With HSE06@PBE, we obtain for Ga2AlP3 (space group Imm2) a computed direct gap E_g,dir of 2.809 eV. With HSE03, we obtain for ScGaN₂ (space group Pmmn) a computed direct gap E_g,dir of 2.502 eV. Calculations on MgCdZn₂S₄ (space group P3m1) (-1% (0001) biaxial strain) with PBEsol+D3(BJ) yield a computed direct gap E_g,dir of 1.530 eV. Calculations on GeO (space group P4/nmm) (P = 1.5 GPa) with HSEsol yield a computed direct gap E_g,dir of 2.596 eV. With DFT-HSE06, we obtain for Bi₂Sb₂S₃Te₃ (space group R3m) (+1% (001) biaxial strain) a computed direct gap E_g,dir of 0.536 eV. Calculations on B₂AlP₃ (space group Imm2) with GW (G0W0@PBE) yield a computed direct gap E_g,dir of 1.409 eV. With DFT (LDA), we obtain for MgSnO2 (space group Imma) a computed direct gap E_g,dir of 1.698 eV. With GW (G0W0@PBE), we obtain for Al3As2Sb (space group P3m1) a computed direct gap E_g,dir of 1.379 eV.